Computed values

When Bi$_{Te}$ (next to 1 Cd and 3 Mg) in Cd$_{3}$Mg$_{3}$S$_{4}$Te$_{2}$ (P3m1, trigonal) (1 in every 8 substituted) is calculated with DFT (LDA) (remark: doubtful: the moment doesn't fit the electron count, so bands are partly filled on this k-mesh), the net spin moment of the cell is 0.651 μB and the largest spin moment on one atom is 0.195 μB. We ran N12-SX on cesium hexachloroantimonate(V) (R-3, rhombohedral) and found that its calculated gap between filled and empty levels is 3.413 eV. When Mn$_{Mg}$ in MgY$_{3}$Zn$_{4}$ (R-3m, rhombohedral) (1 in every 4 substituted) is calculated with DFT-HSE06, the density of states within about 0.4 eV of the Fermi level is 0.488 states/eV per atom, the spin polarisation near the Fermi level is -0.57 %, the net spin moment of the cell is 4.433 μB and the largest spin moment on one atom is 4.645 μB. When Ge$_{5}$SiSn$_{6}$ (P3m1, trigonal) is calculated with optPBE-vdW, the density of states within about 0.4 eV of the Fermi level is 0.187 states/eV per atom. We ran DFT-PBEsol on Al3BAs3P (Cm) and found that its shear modulus (Hill average) is 49.55 GPa, its Young's modulus (Hill average) is 124.6 GPa, its highest zone-centre vibration of the computed cell is 668.1 cm⁻¹, its energy of mixing from Al3BAs4 and Al3BP4 in the Cm structure is -14.33 meV/atom, its Poisson's ratio (Hill average) is 0.258 and its Vickers hardness (empirical estimate) is 7.482 GPa. We ran PET-OMat-S (machine-learned potential) on B$_{Si}$ in ordered Si$_{0.5}$Ge$_{0.25}$Sn$_{0.25}$ (Fmm2, orthorhombic) (1 in every 16 substituted) and found that its substitution energy is 0.8 eV. When an isolated sheet of Ge$_{2}$O$_{3}$ (R-3, rhombohedral) (1 layer thick) is calculated with GW (G₀W₀@PBEsol), the calculated smallest direct gap is 6.444 eV. When V$_{Pt}^{0}$ (site 1 of 4) in CrPt$_{9}$Sc$_{2}$ (P4/mmm, tetragonal) (supercell size: 24 atoms, reference: pure elements) is calculated with r2SCAN+rVV10 (remark: doubtful: it includes the strain energy of another functional's geometry), the defect formation energy is 2.2 eV. When Pb substituting for Mg in Mg3Ru3Ga2B (P31m) (1 in 9) is calculated with DFT-r2SCAN, the lattice constant a is 6.845 Å, the lattice constant c is 3.129 Å, the mean distance from the doped site to its 13 nearest neighbours is 2.870 Å and the change in volume per atom is 1.992 %. When the (110) surface of AgGaLaSc (F-43m, cubic) (10.1 Å thick) is calculated with DFT-r2SCAN, the density of states within about 0.2 eV of the Fermi level is 0.810 states/eV per atom. We ran GAM on V$_{Ir}^{0}$ in IrPdPt$_{6}$ (P4/mmm, tetragonal) (supercell size: 32 atoms, reference: pure elements) (remark: doubtful: it includes the strain energy of another functional's geometry) and found that its defect formation energy is 0.5 eV. We ran DFT-HSE06 on V$_{Sn}^{0}$ (9-fold site) in NiSn$_{5}$Y$_{3}$ (P31m, trigonal) (supercell size: 27 atoms, reference: pure elements) (remark: doubtful: it includes the strain energy of another functional's geometry) and found that its defect formation energy is 0.6 eV. We ran HSE03 on the (100) surface of LaAuGaAl2 (Imm2) (4.3 Å film) (remark: doubtful) and found that its density of states within about 0.2 eV of the Fermi level is 0.417 states/eV per atom. We ran DFT-r2SCAN on V$_{F}^{0}$ in AcCFN$_{2}$ (P2$_{1}$/m, monoclinic) (supercell of 40 atoms) and found that its net spin moment of the cell is 1 μB and its largest spin moment on one atom is 0.052 μB. We ran SevenNet-0 (machine-learned potential) on V$_{S}^{0}$ (site 2 of 2) in Pt$_{3}$S$_{2}$Se$_{3}$Te (Cm, monoclinic) (supercell size: 27 atoms, reference: pure elements) (remark: doubtful: it includes the strain energy of another functional's geometry) and found that its defect formation energy is 0.2 eV. When Fe$_{Ni}$ in BNi$_{2}$Sc (P3$_{2}$12, trigonal) (1 in every 18 substituted) is calculated with SG4, the calculated gap between filled and empty levels is 0.000 eV. We ran DFT-PBEsol on a neutral Y-on-Bi antisite in YNiBi (I-4m2) (under +2% of biaxial strain in the (001) plane, 24-atom cell, from the pure elements) and found that its defect formation energy is 2.9 eV. When the (010) surface of cadmium(II) telluride (Pnma, orthorhombic) (9.5 Å thick) is calculated with PBEsol+D3(BJ), the ionization potential is 5.1 eV. As measured, CdTe (F-43m) has an ionisation energy of 5.7 eV. We ran r2SCAN+D3(BJ) on hafnium disulphide (R-3m, rhombohedral) and found that its mean electron mass is 0.55 electron masses. When a neutral Pt vacancy (site 3 of 4) in Ti2Pt9In (P4/mmm) (24-atom cell) is calculated with v2-sregTM, the density of states within about 0.4 eV of the Fermi level is 0.452 states/eV per atom. When Cs$_{2}$F$_{6}$Mo (P-3m1, trigonal) is calculated with DFT-r2SCAN (remark: doubtful: the cell's symmetry or starting geometry may have kept it from a lower structure), the calculated widest gap near the Fermi level is 4.063 eV and the calculated gap between filled and empty levels is 0.569 eV. When ordered Mg$_{0.5}$Hg$_{4.5}$BeS$_{3}$Te$_{3}$ (Cm, monoclinic) is calculated with DFT (LDA) (remark: doubtful: it includes the strain energy of another functional's geometry), the energy of mixing from BeHg3S2Te2 and MgHg3S2Te2 in the R3m structure is -7.881 meV/atom. We ran DFT (LDA) on ordered BiInTe$_{1.5}$S$_{1.5}$ (Pm, monoclinic) and found that its energy of mixing from BiInS3 and BiInTe3 in the R3m structure is 41.24 meV/atom. When the (010) surface of CuK$_{2}$NbSe$_{4}$ (Fddd, orthorhombic) (16.7 Å thick) is calculated with HISS, the ionization potential is 5.5 eV. We ran MACE-MPA-0 (machine-learned potential) on In$_{Pd}$ (site 2 of 2) in Pd$_{3}$PtTe$_{8}$ (P-3m1, trigonal) (1 in every 9 substituted) and found that its substitution energy is 0.6 eV. We ran PBEsol+SOC on the (110) surface of Ba$_{2}$Cd (I4/mmm, tetragonal) (8.9 Å thick) and found that its work function is 2.6 eV. We ran DFT-HSE06 on SbScTi$_{2}$ (Cmcm, orthorhombic) (remark: doubtful: it includes the strain energy of another functional's geometry) and found that its energy of formation is -0.7 eV per atom. We ran mBEEF on Co$_{Ni}$ (site 1 of 2) in Ni$_{4}$O$_{8}$Sr (R-3m, rhombohedral) (with 25% cobalt) and found that its density of states within about 0.4 eV of the Fermi level is 0.386 states/eV per atom, its spin polarisation near the Fermi level is 88.21 %, its net spin moment of the cell is 1 μB and its largest spin moment on one atom is 0.351 μB. When CaZrNb2O8 (I-4m2) is calculated with DFT-PBEsol, the calculated band gap is 3.2 eV. When the (110) surface of ordered Ba$_{0.5}$Sr$_{1.5}$Cu (C2/m, monoclinic) (8.3 Å thick) is calculated with DFT-r2SCAN, the work function is 2.5 eV. We ran DFT-r2SCAN on the (11-20) surface of Sc2AsTe (P63/mmc) (9.8 Å film) and found that its density of states within about 0.4 eV of the Fermi level is 0.502 states/eV per atom. We ran DFT-HSE06 on Ag$_{2}$BiK$_{3}$NaSb (Pm, monoclinic) and found that its energy of mixing from Na4Ag2SbBi and K4Ag2SbBi in the Amm2 structure is 13.92 meV/atom.